When orthorhombic Mn3Ru3Ge2 in Amm2, #38 is calculated with PW91, the magnetization M is 0.93 μB/atom. We ran LAK on rhombohedral Co2Pd2Mn in R3m, #160 ((0001) in-plane biaxial strain of +2.4%) and found that its magnetization M is 1.67 μB/atom. When Ca3CrO4F in I4/mcm is calculated with r²SCAN, the magnetization M is 0.00 μB/atom. When orthorhombic BaSrZrRuO6 in Pmmm, #47 is calculated with GGA-PBEsol (remark: doubtful), the magnetization M is 0.10 μB/atom.